First-principles data

Crystal & Symmetry & System & Theory & Result \\
\hline
wurtzite SiGe & P63mc & - & GFN1-xTB (tight binding) & VRH shear modulus G 38.02 GPa; E_VRH 97.69 GPa; C11 133.0 GPa; C12 52.24 GPa; C13 39.56 GPa; C33 152.1 GPa \\
SbSe5Ta & #63 & - & MACE-MPA-0 (machine-learned potential) & lowest Γ-point phonon frequency excluding acoustic modes (imaginary reported as negative) -66.15 cm-1 \\
thortveitite-type magnesium pyroarsenate & - & +1.5% biaxial strain in the (010) plane & PET-OMat-S (machine-learned potential) & lowest Γ-point phonon frequency excluding acoustic modes (imaginary reported as negative) -79.98 cm-1 \\
ordered GaTe0.5Se0.5 & #160 & -1% biaxial strain in the (0001) plane & PBE+D3(BJ) & volume per atom 26.9 Å³ per atom \\
SnPtCo2O4 & C2/m & +1.6% biaxial strain in the (001) plane & DFT-PBEsol & maximum distance from Co to its first-shell neighbors 1.930 angstrom; lattice strain Δd/d0 of the (001) planes -1.437 % \\
PPb3Sb & #156 & at 2 GPa & SCAN & density of states within about 0.2 eV of the Fermi energy 0.259 states/eV per atom \\
GeNiPdSi & #6 & +3% biaxial strain in the (001) plane & DFT-PBE & density of states within about 0.2 eV of the Fermi energy 0.289 states/eV per atom; strain energy per atom 15.02 meV/atom; mean in-plane normal stress in the tension-positive convention 5.283 GPa \\
ordered Ge0.2Si0.8C & #8 & at 8 GPa & GFN1-xTB (tight binding) & computed direct band gap 2.566 eV \\